Calculated properties

formula	symmetry	case	theory	remark	result
monoclinic hafnia	P21/c	Ru interstitial, net spin moment: 1 μB for charge +3, 2 μB for charge +2	HISS	a lower electronic state was found; the spin is unsure; such barriers missed their lab check, and real ones can be far lower	Eb (Marcus), electron capture, q = +3 0.72 eV
α-quartz silica	P3221	P replacing Si neighboring an O-site vacancy, M_tot = 1 μ_B at q = +2, M_tot = 0 μ_B at q = +1, metastable state at q = +1	HISS	such barriers missed their lab check, and real ones can be far lower	Eb (Marcus), electron capture, q = +2 2.47 eV; classical activation energy for hole capture at charge +1, from the CC diagram 0.09 eV; hole capture barrier from Marcus theory (initial charge state +1) 0.05 eV
diamond cubic silicon	Fd-3m	Be substitutional, net spin moment: 1 μB for charge -1, 0 μB for charge -2	DFT-HSE06	from an extrapolated curve; such barriers missed their lab check, and real ones can be far lower	Eb (Marcus), electron capture, q = -1 0.65 eV; classical activation energy for hole capture at charge -2, from the CC diagram 0.22 eV; hole capture barrier from Marcus theory (initial charge state -2) 0.13 eV
IGZO	P2/m	Re replacing Ga, cation-ordered structure, total magnetic moment 1 μB for q = +3 and 2 μB for q = +2	DD-r2SCAN	such barriers missed their lab check, and real ones can be far lower	Eb (Marcus), electron capture, q = +3 0.53 eV; hole capture barrier from Marcus theory (initial charge state +2) 0.05 eV